Computed values

formula  symmetry  system  functional  remark  result
tetragonal Ba1 Ir1 Ni1 Si2  I-4m2, #119  -  GGA-PBEsol  -  density of states within about 0.4 eV of the Fermi level 0.571 states/eV per atom
Sn3F8  P21/c  Ge substituting for Sn (6-fold site), 1 in 12  r2SCAN+rVV10  -  lattice constant a 5.032 Å; lattice constant b 5.244 Å; lattice constant c 13.30 Å; mean distance from the doped site to its 6 nearest neighbours 1.809 Å; change in volume per atom -1.409 %
cubic Pt3 Yb1  Pm-3m, #221  -  HISS  -  computed band gap 0.00 eV
Ba3Sr  -  (001) film, about 14 Å thick ({110} on the underlying cubic axes), with Ca for the outermost Ba  r²SCAN  -  work function 2.53 eV
tetragonal Ba2 In4 Sn1 Zn3  P-4m2, #115  strontium-for-barium substitution, 25% Sr doping  HSE  doubtful: the k-mesh, or the interpolation on it, may be too coarse  density of states within about 0.4 eV of the Fermi level 0.302 states/eV per atom
tetragonal Ag1 Pd2 Sc1  P4/mmm, #123  copper-for-silver substitution, on 1 of 8 sublattice sites  vdW-DF3-opt1  -  density of states within about 0.4 eV of the Fermi level 0.556 states/eV per atom
YMnPdSi2  I-4m2  (100) surface, 8.0 Å film  optPBE-vdW  doubtful: it includes the strain energy of another functional's geometry  surface energy 1.82 J/m²
Ni4CuAl5  P4/mmm  (110) surface, 8.2 Å film  HSE12  doubtful  density of states within about 0.2 eV of the Fermi level 0.291 states/eV per atom
monoclinic Hf3 N6 Ta1 Ti2 (0 1 0)  C2/m, #12  thickness t = 4.7 Å  HISS  doubtful: it includes the strain energy of another functional's geometry  surface energy 2.94 J/m²
rhombohedral Ge3 N8 Si1 Sn2  R3m, #160  neutral hydrogen interstitial defect, 28-atom host supercell  r2SCAN+D3(BJ)  -  computed widest gap near the Fermi level 1.974 eV; computed gap between filled and empty levels 0.000 eV
hexagonal Ir3 Nb1  P6_3/mmc, #194  -  rVV10+SOC  -  computed band gap 0.00 eV
rhombohedral Fr1 Lu1 Se2 (11-20)  R-3m, #166  thickness t = 6.2 Å  HSE  -  ionization potential 4.23 eV
W6Ag  R-3  (11-20) surface, 11.9 Å film  vdW-DF-cx  -  density of states within about 0.2 eV of the Fermi level 0.853 states/eV per atom
orthorhombic Au1 Ba1 Sn1  Imm2, #44  neutral oxygen interstitial defect, 24-atom host supercell  r²SCAN  -  largest shift of a host atom 0.185 Å
Hg2ZnS3  Cmc21  (100) surface, 18.1 Å film  r2SCAN+D3(BJ)  -  surface energy 0.37 J/m²
cubic Cu3 O12 Ti4  Im-3, #204  hafnium-for-titanium substitution, on 1 of 8 sublattice sites  LDA  -  density of states within about 0.4 eV of the Fermi level 0.300 states/eV per atom
trigonal C1 F2 Sc2  P-3m1, #164  -  HSE06+D3  -  lattice constant a 3.281 Å; density 3.683 g/cm³; mean distance to the nearest neighbour 2.211 Å; mean spacing of the layers 6.768 Å
orthorhombic Ba1 Mg1 S2 (1 0 0)  Pmmn, #59  thickness t = 12.5 Å  mBEEF  doubtful: it includes the strain energy of another functional's geometry  surface energy 0.60 J/m²
tetragonal Pt2 Rh1 Ti3 (1 0 1)  P4/mmm, #123  thickness t = 10.9 Å  HISS  -  computed band gap 0.00 eV
monoclinic Cd7 S2 Se6 Sn1  Cm, #8  -  HSE  -  computed gap between filled and empty levels 0.000 eV
BaPb2I6  R-3m  neutral Ba vacancy, 36-atom cell  LDA  -  net spin moment of the cell 1.919 μB; largest spin moment on one atom 0.133 μB
triclinic S5 Se3 Ta1 W3  P1, #1  antimony-for-selenium substitution (site 3 of 3), on 1 of 6 sublattice sites  rev-vdW-DF2  -  density of states within about 0.4 eV of the Fermi level 0.415 states/eV per atom
Y6BiSe5  C2/m  Cl substituting for Se (site 2 of 3), 1 in 15  HSE  -  density of states within about 0.4 eV of the Fermi level 0.382 states/eV per atom
orthorhombic As1 Ga3 In2 P4  Imm2, #44  neutral phosphorus vacancy (site 2 of 4), 30 atoms per supercell, pure elements as reference  PET-OMat-S (machine-learned potential)  -  formation energy 1.90 eV
fergusonite LuNbO4  C2/c, #15  ruthenium-for-niobium substitution, 12.5% Ru doping  r2SCAN+rVV10  -  computed gap between filled and empty levels 0.682 eV
rhombohedral Ca2 H1 N1 (11-20)  R-3m, #166  thickness t = 3.5 Å  GGA-PBEsol  -  computed band gap 1.50 eV
half-Heusler TiPtGe  -  scandium-for-germanium substitution, on 1 of 8 sublattice sites  GGA-PBEsol  -  net spin moment of the cell 0.998 μB; largest spin moment on one atom 0.267 μB
rhombohedral Au3 Bi2 Na2 Rb1  R-3m, #166  neutral rubidium vacancy, 32 atoms per supercell, pure elements as reference  LAK  doubtful: it includes the strain energy of another functional's geometry  formation energy 1.44 eV
orthorhombic Br1 Cs2 I3 Pb1 (0 0 1)  Immm, #71  thickness t = 9.5 Å  HSE  -  mean distance to the nearest neighbour 3.360 Å; distance between the film's outermost nuclei 6.433 Å; shortest distance between two atoms 2.979 Å
orthorhombic Mn2 Mo1 Ni2 Pt2 W1  Fmmm, #69  -  GGA-PBEsol  doubtful  formation energy -0.15 eV per atom
orthorhombic Al2 Ga2 Mg1 O8 Zn1  Imm2, #44  -  GW (G0W0@PBE)  -  computed widest gap near the Fermi level 5.660 eV; computed gap between filled and empty levels 5.660 eV
tetragonal Hf1 Sc2 Ti1 Zr4  P4/mmm, #123  neutral antisite titanium on the scandium sublattice (next to 4 Ti and 8 Zr), 32-atom host supercell  TASK  -  density of states within about 0.4 eV of the Fermi level 1.276 states/eV per atom